Simulation summary

transition-state theory on optB88-vdW//r2SCAN+rVV10 predicts that the reaction Mo(cht)(CO)3 → Mo(cht)(CO)3* (between the inhibitors; Mo(cht)(CO)3 = tricarbonyl(cycloheptatriene)molybdenum) at a full inhibitor layer of 3-hexyne (bound by hexyne → C6H9* + ½ H2; 3.4 per nm²), less one molecule per cell, on bare W(110) (1.48 nm² cell, gas at 10 Pa) (remark: not checked against measurements; from a constrained structure, not a true saddle; the top may be a constrained point on the way into the layer; with estimated vibrations) has a log₁₀ of the net reaction rate per surface site (s⁻¹) at 150 °C, side reactions ignored of 0.0, a log₁₀ of the net reaction rate per surface site (s⁻¹) at 250 °C, side reactions ignored of -0.9 and a log₁₀ of the net reaction rate per surface site (s⁻¹) at 350 °C, side reactions ignored of -1.5.
PW6B95-D3(BJ)//ωB97X-D3(BJ) gives the gas-phase oxidative addition NbCp(CO)3 + H2 → NbH2Cp(CO)3 (remark: the same calculation in ωB97M-V missed its lab check on activation energies) a singlet TS enthalpy at 298 K with respect to the isolated reactants (step 2 of 2) of -53.1 kJ mol⁻¹.